Calculated properties

monoclinic HfO₂, interstitial tungsten atom, charge state +2 by r²SCAN (remark: such values missed their lab check, which had only other elements; the frozen core may make Hf's shifts 10 to 20% too large) => initial-state Hf 4f core-level shift ΔE_B with respect to the perfect crystal for the atom at 3.4 Å from the defect centre 0.51 eV